Calculated properties

PBE0@PBE run on LiBaTeF (P4/nmm), (110) in-plane biaxial strain of -1.6% finished: calculated bandgap = 4.0 eV